Calculated properties

MS0 gives hafnium niobium tantalum nitride (HfNb2TaN4) (space group P3m1) (using the HfNb2VN4 cell parameters) a density of states N(E) averaged over approximately EF ± 0.2 eV of 0.168 states/eV per atom.

optB88-vdW gives ordered SnS0.2Se0.4Te0.4 (space group R3m) (remark: doubtful: the cells may differ in a second way, such as a distortion that only some of them made, so their differences needn't come from the stated change) a computed band gap of 0.28 eV.

LDA gives YScCSe (space group P63mc) a computed band gap of 0.00 eV.

HSE gives Ag2SbAlS4 (space group I-4) a C44 of -134.1 GPa.

LDA gives VGeSi (space group I4mm) (on the lattice of WGeSi) a density of states N(E) averaged over approximately EF ± 0.2 eV of 0.442 states/eV per atom and a ⟨vF⟩ of 4.772 10⁵ m/s.

SevenNet-l3i5 (machine-learned potential) gives Sc2BAlN4 (space group P3m1) a lowest Γ-point phonon frequency excluding acoustic modes (imaginary reported as negative) of -352.6 1/cm.

SCAN predicts that intermetallic ZrRh2Cu (space group P4/mmm) (remark: doubtful: it includes the strain energy of another functional's geometry) has an E_form of -0.67 eV atom⁻¹.

As measured, ZrO2 (P42/nmc) has a static permittivity of 26 (tetragonal, ceramic, 298 K, at 100 kHz). GGA-PBEsol gives tetragonal zirconium(IV) oxide a static dielectric constant ε0 of 51.3.

PET-OMAD-S (machine-learned potential) gives ordered Ba0.5Ca0.5ZnAl (space group P-3m1) (remark: without LO-TO splitting) a highest Γ-point phonon frequency of 269 1/cm.

vdW-DF-cx predicts that Sn5Ge4Si3 (space group P3m1) (remark: doubtful: it includes the strain energy of another functional's geometry) has an E_form of 0.14 eV atom⁻¹.

OFR2 gives intermetallic ScIr3Al2 (space group P4/mmm) an average volume per atom of 14.3 Å^3/atom.

As measured, Ba2ScNbO6 (phase not stated) has a static permittivity of 35.7 (ceramic, microwave). r2SCAN+D3(BJ)-ATM predicts that double perovskite Ba2ScNbO6 (space group Fm-3m) has a static dielectric constant ε0 of 44.6.

MACE-MPA-0 (machine-learned potential) predicts that zirconium nickel germanide (Zr2NiGe) (space group P2_1/m) (remark: without LO-TO splitting) has a highest Γ-point phonon frequency of 214 1/cm.

vdW-DF gives strontium zirconium oxide (Sr6ZrO8) (space group Fm-3m) an average volume per atom of 18.3 Å^3/atom.

r²SCAN gives ScAlCO (space group P63mc) (remark: without LO-TO splitting) a highest Γ-point phonon frequency of 829 1/cm.

r2SCAN+D3(BJ) gives TiRe3S5Te3 (space group P3m1) an average volume per atom of 20.6 Å^3/atom.

SCAN predicts that CsKC8N6 (space group Cm) (remark: doubtful: it includes the strain energy of another functional's geometry) has a KC4N3–CsC4N3 mixing energy (P-1 endmembers as reference) of 2.703 meV/atom.

HSE predicts that copper dioxide (space group Immm) has a computed band gap of 0.00 eV.

SOGGA predicts that intermetallic LaYAgZn (space group F-43m) (remark: without LO-TO splitting) has a highest Γ-point phonon frequency of 131 1/cm.

HISS+SOC gives barium molybdenum oxide (Ba3MoO6) (space group C2/m) an electron effective mass m* of 0.77 m_0.

HSE gives intermetallic Au3Ag2 (space group I4/mmm) an average volume per atom of 17.6 Å^3/atom.

rVV10 predicts that HfTeS4 (space group C2/m) has an average volume per atom of 24.1 Å^3/atom.

HSE gives intermetallic TiAuCuZn (space group F-43m) an E_form of -0.27 eV atom⁻¹.

PET-OMat-S (machine-learned potential) predicts that tantalum aluminum germanide (Ta4AlGe) (space group I422) has a highest zone-center phonon frequency of the computed cell of 399.3 1/cm.